Computed values

| formula | case | method | remark | result |
|---|---|---|---|---|
| oxygen vacancy with an added hydrogen atom near the interface of orthorhombic Hf0.5Zr0.5O2(100) deposited on amorphous SiO2 | located 3.0 Å inside the orthorhombic Hf0.5Zr0.5O2 layer from interface 1 | TASK | one site in one model; includes a wider rearrangement of the stack; the same calculation in HSE06 missed its lab check | transition level above valence band of orthorhombic Hf0.5Zr0.5O2 (0/-1) 4.57 eV |
| oxygen interstitial near the interface between orthorhombic Hf0.5Zr0.5O2(100) and amorphous Al2O3 | 0.6 Å into the orthorhombic Hf0.5Zr0.5O2 from interface 1, bonded to 1 Hf + 1 O + 1 Zr at charge 0, bonded to 2 Al + 1 Hf + 1 Zr at charge -2 | DFT (r2SCAN) | one site in one model; a metastable level in HSE06; the defect moves or rebonds away from this site; its depth differs with its charge; the same calculation in HSE06 missed its lab check | transition level above valence band of orthorhombic Hf0.5Zr0.5O2 (-1/-2) 1.29 eV |